First-principles data

low-density amorphous InGaZnO4 (4.75 g/cm³), In atom (bonded to 4 O and 1 H; to 4 O without the defect; 2.28 Å from the defect) at interstitial H (charge -1; as H on metal; nearest metals Ga at 1.6 Å, In at 2.3 Å, Zn at 2.7 Å, Ga at 3.0 Å and Ga at 3.0 Å) / HSE06 on r²SCAN geometries (remark: such values missed their lab check, which had only other elements; a learned potential made the glass; usually not the lowest form at this charge; includes a lasting rearrangement of the glass) / ¹¹⁵In NMR quadrupolar coupling parameter C_Q 272 MHz